Computed values

According to PBEsol, a (11-20) film of In2AuCoSb2 (about 9 Å thick (on the ordered crystal's own axes), with Ga for the outermost In) has an average distance from each atom to its closest neighbor of 2.522 angstrom, a thickness t measured between outermost atomic centres of 6.993 angstrom and a minimum distance d_min from a substitution site to any atom in the rest of the slab of 2.360 angstrom.

At the r²SCAN level, a (110)-oriented Ba5Ag surface in No. 123 (11.7-Å-thick slab) shows an average distance from each atom to its closest neighbor of 3.869 angstrom, a film thickness t from the outermost nuclear positions of 9.701 angstrom and a minimum nearest-neighbour distance of 3.344 angstrom.

According to PBEsol, a (100)-oriented GdCoSi3 surface in No. 107 (6.0-Å-thick slab) has an average distance from each atom to its closest neighbor of 2.364 angstrom, a film thickness t from the outermost nuclear positions of 4.204 angstrom and a minimum nearest-neighbour distance of 2.175 angstrom.

According to HSE06, a (100)-oriented MgLa2SiO6 surface in No. 87 (10.7-Å-thick slab) has an average distance from each atom to its closest neighbor of 1.918 angstrom, a film thickness t from the outermost nuclear positions of 10.18 angstrom and a minimum nearest-neighbour distance of 1.683 angstrom.

According to HSE06, a (100)-oriented MgZnO2 surface in No. 115 (11.3-Å-thick slab) has an average distance from each atom to its closest neighbor of 1.934 angstrom, a film thickness t from the outermost nuclear positions of 9.694 angstrom and a minimum nearest-neighbour distance of 1.860 angstrom.

At the r²SCAN level, the (10-10) surface of Hf3Ti3GeSi2 in P-62m (18.1 Å film) shows an average distance from each atom to its closest neighbor of 2.648 angstrom, a film thickness t from the outermost nuclear positions of 16.76 angstrom and a minimum nearest-neighbour distance of 2.553 angstrom.

At the r²SCAN level, a (110)-oriented Nb3V surface in No. 225 (9.1-Å-thick slab) shows an average distance from each atom to its closest neighbor of 2.670 angstrom, a film thickness t from the outermost nuclear positions of 6.754 angstrom and a minimum nearest-neighbour distance of 2.608 angstrom.

At the HSE06+D3 level, a sheet of HfSnSe4 in P21/m (2 layers) shows an average distance from each atom to its closest neighbor of 2.657 angstrom, a thickness t measured between outermost atomic centres of 9.658 angstrom and an average spacing between adjacent layers of 6.405 angstrom.

At the PBEsol level, a slab cut parallel to the (0001) plane of MoRu2 (thickness ~13 Å, Co replacing the outermost Ru atoms) shows an average distance from each atom to its closest neighbor of 2.534 angstrom, a thickness t measured between outermost atomic centres of 10.37 angstrom and a minimum distance d_min from a substitution site to any atom in the rest of the slab of 2.481 angstrom.

According to PBEsol, a (001)-oriented Y2FeC2 surface in No. 12 (22.5-Å-thick slab) has an average distance from each atom to its closest neighbor of 2.043 angstrom, a film thickness t from the outermost nuclear positions of 21.17 angstrom and a minimum nearest-neighbour distance of 1.762 angstrom.

According to r²SCAN, the (100) surface of BaIn2Ga2 in I4/mmm (4.7 Å film) has an average distance from each atom to its closest neighbor of 2.875 angstrom, a film thickness t from the outermost nuclear positions of 2.765 angstrom and a minimum nearest-neighbour distance of 2.581 angstrom.

At the r²SCAN level, a (100)-oriented Hf2MoSi2 surface in No. 127 (6.6-Å-thick slab) shows an average distance from each atom to its closest neighbor of 2.558 angstrom, a film thickness t from the outermost nuclear positions of 5.267 angstrom and a minimum nearest-neighbour distance of 2.443 angstrom.

At the PBEsol level, a slab cut parallel to the (010) plane of Y7Pd2S2 (approximately 15 Å thick, indexed in the ordered unit cell, with Bi on the outermost Y sites) shows an average distance from each atom to its closest neighbor of 2.760 angstrom, a thickness t measured between outermost atomic centres of 14.71 angstrom and a minimum distance d_min from a substitution site to any atom in the rest of the slab of 2.775 angstrom.

At the r²SCAN level, the (100) surface of Sc4SiTe3 in I4/mmm (8.5 Å film) shows an average distance from each atom to its closest neighbor of 2.748 angstrom, a film thickness t from the outermost nuclear positions of 6.230 angstrom and a minimum nearest-neighbour distance of 2.555 angstrom.

At the HSE06 level, a (010)-oriented Sc4S5Se surface in No. 12 (3.7-Å-thick slab) shows an average distance from each atom to its closest neighbor of 2.382 angstrom, a film thickness t from the outermost nuclear positions of 2.815 angstrom and a minimum nearest-neighbour distance of 2.334 angstrom.

According to r²SCAN, a (110)-oriented VW3Cr4 surface in No. 123 (4.2-Å-thick slab) has an average distance from each atom to its closest neighbor of 2.389 angstrom, a film thickness t from the outermost nuclear positions of 2.046 angstrom and a minimum nearest-neighbour distance of 2.320 angstrom.

At the r²SCAN level, a (11-20)-oriented Ti2PBi surface in No. 194 (9.1-Å-thick slab) shows an average distance from each atom to its closest neighbor of 2.492 angstrom, a film thickness t from the outermost nuclear positions of 8.026 angstrom and a minimum nearest-neighbour distance of 2.341 angstrom.

According to r²SCAN, a (110)-oriented MgScZr2 surface in No. 25 (10.3-Å-thick slab) has an average distance from each atom to its closest neighbor of 3.039 angstrom, a film thickness t from the outermost nuclear positions of 7.938 angstrom and a minimum nearest-neighbour distance of 2.953 angstrom.

According to r²SCAN, the (001) surface of Au4Si in C2221 (11.7 Å film) has an average distance from each atom to its closest neighbor of 2.470 angstrom, a film thickness t from the outermost nuclear positions of 9.230 angstrom and a minimum nearest-neighbour distance of 2.424 angstrom.

At the r²SCAN level, a (100)-oriented AlBiO4 surface in No. 65 (6.5-Å-thick slab) shows an average distance from each atom to its closest neighbor of 1.922 angstrom, a film thickness t from the outermost nuclear positions of 5.836 angstrom and a minimum nearest-neighbour distance of 1.787 angstrom.

At the PBEsol level, a (001)-oriented Mn5Fe2 surface in No. 15 (6.2-Å-thick slab) (remark: doubtful) shows an average distance from each atom to its closest neighbor of 2.350 angstrom, a film thickness t from the outermost nuclear positions of 5.728 angstrom and a minimum nearest-neighbour distance of 2.314 angstrom.

At the PBEsol level, a slab cut parallel to the (010) plane of Nb2C (thickness ~8 Å, Zr replacing the outermost Nb atoms) shows an average distance from each atom to its closest neighbor of 2.139 angstrom, a thickness t measured between outermost atomic centres of 6.291 angstrom and a minimum distance d_min from a substitution site to any atom in the rest of the slab of 2.130 angstrom.

According to PBEsol, the (11-20) surface of Al2PAs in P-6m2 (9.1 Å film) has an average distance from each atom to its closest neighbor of 2.336 angstrom, a film thickness t from the outermost nuclear positions of 9.207 angstrom and a minimum nearest-neighbour distance of 2.270 angstrom.

At the PBEsol level, a (11-20)-oriented SrCaZn2Sn2 surface in No. 156 (4.7-Å-thick slab) shows an average distance from each atom to its closest neighbor of 2.758 angstrom, a film thickness t from the outermost nuclear positions of 2.993 angstrom and a minimum nearest-neighbour distance of 2.679 angstrom.